DFT results

Within MS2, InPd3 (Fm-3m) is found to have a computed band gap Eg of 0.00 eV.
C3CrHfTa2 (R3m) (using the HfTa2NbC3 cell parameters) was studied in DFT (r2SCAN), where its average distance from each atom to its closest neighbor equals 2.183 angstrom and its mean distance d_avg of the 3 nearest atoms from the Cr site equals 2.031 angstrom.
HfInZr6 (Amm2) was studied in mTASK, where its near-Fermi-level density of states (DOS, window half-width ≈ 0.4 eV) equals 1.015 states/eV per atom.
Within DFT (LDA), β-Li3N (P63/mmc) (+4.5% shear strain between [11-20] and [1-100]) is found to have a computed band gap Eg of 1.08 eV. Experimentally, unstrained Li3N (P6/mmm) has a band gap of 2.2 eV (300 K).